Computed values

| Compound | Symmetry | Case | Theory | Remark | Result |
|---|---|---|---|---|---|
| In4As2NP | Cm | +3% uniaxial strain along [001], other dimensions held | r²SCAN | - | E_strain 7.175 meV/atom; uniaxial stress (tension positive) 3.139 GPa |
| CuAl2AsTe2 | I-4m2 | - | TASK | - | theoretical band gap Eg 1.67 eV |
| LaCuAs | P63/mmc | - | HISS | without LO-TO splitting | maximum zone-center phonon frequency (no LO-TO splitting) 236 cm⁻¹ |
| wurtzite ZnS | P63mc | - | vdW-DF3-opt2 | - | minimum optical phonon frequency ω_min at the Γ point (imaginary modes negative) 67.48 cm⁻¹ |